one Rh atom on a free-standing octahedral (1T) HfSe2 monolayer missing one Se atom from its upper face / r2SCAN+rVV10 (remark: this method missed its lab check) / binding energy (at its deepest site, against the free atom, positive if bound): 5.62 eV / energy relative to bulk Rh (at its deepest site): 0.17 eV / energy relative to an adatom on the pristine sheet (at its deepest site): -1.52 eV
hydroxylated (-111) surface of monoclinic ZrO2 with 4.5 bridging OH groups per nm², surface Zr atom (bonded to 6 O, and to O of the adsorbate; 1.5 Å below the adsorbate-free surface's top heavy atom) beside the adsorbed product of the step (O)2Zr(C5H5)(NMe2)* + H2O → (O)2Zr(C5H5)(OH)* + HNMe2 (earlier: ZrCp(NMe2)3 binds at O-H and loses NMe2 as HNMe2, then the grafted group loses NMe2 as HNMe2 to another O-H), coverage 0.75 per nm² / r2SCAN on r2SCAN+rVV10 geometries (remark: the product may have lower forms) / Bader charge of Zr (ground state): 2.67 e / Bader charge of Zr (with the core hole, counting its charge): 2.71 e
gas-phase dissociative electron attachment e⁻ + MoCl2(OMe) → MoCl2⁻ + OCH3 / CCSD(T)//ωB97X-D3(BJ) (remark: not checked against measurements) / thermochemical threshold energy at 0 K: 1.50 eV
Si-doped polar orthorhombic HfO2 (Pca2₁) with Si on 6.25% of cation sites, (111) film at 0% biaxial strain, one quasi-random Hf30Si2O64 cell / r2SCAN (remark: not checked against measurements) / mean static permittivity (at fixed strain): 24.3 / static permittivity normal to the film (at fixed strain): 24.4 / mean optical permittivity: 4.61 / static permittivity along the long axis a (at fixed strain): 18.8 / static permittivity along b (at fixed strain): 26.7 / static permittivity along the polar axis c (at fixed strain): 27.3
a-Si3N4 with an areal density of 4.3 per nm² for NH2 and 4.3 per nm² for NH, reaction WF6 → WF5* + F* at a full inhibitor layer of acetylacetone (enol) (bound by Hacac + NH2* → C5H7O2* + NH3; 3.4 per nm²), less one molecule per cell,, 1.16 nm² cell, gas at 10 Pa / transition-state theory on r2SCAN+rVV10 (remark: not checked against measurements; a product has no bond to the surface, and might desorb; a surface atom is drawn up, over an unknown barrier; an unconfirmed saddle; its edge-sharing tetrahedra may be unusually reactive; one patch of a glass that a learned potential made; the slab has a lower form; with estimated vibrations) / log10 of the net rate per site in s⁻¹, ignoring competing reactions (250 °C): -10.3 / log10 of the net rate per site in s⁻¹, ignoring competing reactions (400 °C): -7.8 / log10 of the net rate per site in s⁻¹, ignoring competing reactions (550 °C): -6.2
a-SiO2 with a surface OH coverage of 4.1 per nm², reaction O-H* + Si3H8 → O-SiH2(SiH3)* + SiH4, 1.45 nm² cell, gas at 10 Pa / transition-state theory on optB88-vdW//r2SCAN+rVV10 (remark: r2SCAN+rVV10 missed its lab check on sticking probabilities; one patch of a glass that a learned potential made; the slab has a lower form; with estimated vibrations) / log10 of the rate constant of the reaction from the adsorbed state in s⁻¹ (250 °C): -5.9
baddeleyite-type HfO2, Si-for-Hf substitution complexed with an O self-interstitial, charge -1, spin 1/2, about C1 symmetry / r2SCAN on HSE06 geometries (remark: this charge is never the stable one) / net spin on all the Hf atoms: -0.01 electrons / net spin on all the O atoms: 1.00 electrons / net spin on all the Si atoms: 0.01 electrons
amorphous In-Ga-Zn oxide (In:Ga:Zn = 3:2:1), O atom (of a hydroxyl; neighbours Zn at 2.10 Å (which has 5 O), In at 2.30 Å (5 O), In at 2.47 Å (6 O), In at 2.58 Å (6 O); H at 0.975 Å; 0.97 Å from the defect) at interstitial H (charge -1; as a hydroxyl; nearest metals Zn at 2.3 Å, Ga at 2.5 Å, In at 2.7 Å, In at 2.7 Å and In at 2.7 Å) / HSE06 ΔSCF on r2SCAN geometries (remark: a learned potential made the glass; it may ionize in a larger cell; metals trap two of the electrons, and in HSE06 such forms are almost never as stable as charge +1; includes a lasting rearrangement of the glass; without the cell's charged background, about 0.2 eV higher per unit of positive charge) / core-level O 1s binding-energy shift (relative to its element's mean in the defect-free film): 0.35 eV